DFT results

formula  space group  case  theory  computed E_g [eV]
Cu6MgGe  Amm2, No. 38  -  MS-B86bl  0.00
Cd2Be3S5  I-4m2, No. 119  -  HSE06  3.51
ZrSnSe2Te2  P-3m1  on the lattice of ZrPtSe2Te2  v2-sregTM  0.00
ScAgCu4  F-43m  -  PBEsol  0.00
LaAu4Sn3  P4/mmm, No. 123  -  HSE06  0.00
H3PS4  Cm, No. 8  -  HSE06+D3  4.05
Tl2SiSTe2  I4mm, No. 107  -  PBEsol  0.00
K2PbCd2Te4  C2/m  -1% uniaxial strain along [100]  HSE06  1.80
NbGe  Immm, No. 71  [100] axis strained uniaxially by +1.5%  LDA  0.00
Ti3C2As  P63/mmc, No. 194  -3% (10-10) biaxial strain  HSE06  0.00
Sn5SSe3Te  I4mm, No. 107  [001] axis strained uniaxially by +1%  HSE03  0.15
Pb3CdSe4  P4/mmm, No. 123  -1% (100) biaxial strain  PBEsol  0.00